Calculated properties

half-Heusler TiPtGe in F-43m, cubic, +2.4% isotropic strain within the (110) plane by PBEsol → mean atomic volume 17.7 Å^3/atom
Mg<sub>4</sub>Sn<sub>3</sub> in Immm, orthorhombic, at p = 1 GPa by r2SCAN → mean atomic volume 22.8 Å^3/atom
AgScSiSe<sub>4</sub> in I-4, tetragonal by HSE06 → mean atomic volume 26.4 Å^3/atom
Cd<sub>4</sub>Mg<sub>3</sub>S<sub>6</sub>Se in R3m, rhombohedral by PET-OMat-S+D3(BJ) (machine-learned potential) → mean atomic volume 24.4 Å^3/atom